crystal, space group, case, method, remark, result
CoCl3, C2/m, "Sn substituting for Co, 1 in 8", MACE-MPA-0 (machine-learned potential), doubtful: it includes the strain energy of another functional's geometry, substitution energy -0.7 eV
Fe2CaSiP, #107, -, PBEsol, -, density of electronic states g(E) within roughly 0.4 eV on either side of the Fermi level 0.790 states/eV per atom
Au2RhBa5, #55, "(010) facet, film 13.4 angstroms in thickness", HISS, doubtful: it includes the strain energy of another functional's geometry, γ_surf 0.2 J m⁻²
NbGe2, #153, "Pt_Ge, 1 out of 18", r²SCAN+SOC, doubtful: it includes the strain energy of another functional's geometry, substitution energy 0.2 eV
Zn2PdPt5, #55, "Cu_Zn, 1 out of 8", r²SCAN, -, density of electronic states g(E) within roughly 0.4 eV on either side of the Fermi level 0.774 states/eV per atom
Al6Ba5, #187, "K_Ba (5-fold site), 1 out of 15", PBEsol, -, substitution energy 1.0 eV
Bi4Sc2Ba3, #12, "(010) facet, film 4.9 angstroms in thickness", HSE06, -, theoretical min. direct gap 1.337 eV
Ag5Au, #189, "(10-10) facet, film 8.6 angstroms in thickness", HSE06, doubtful: it includes the strain energy of another functional's geometry, γ_surf 0.9 J m⁻²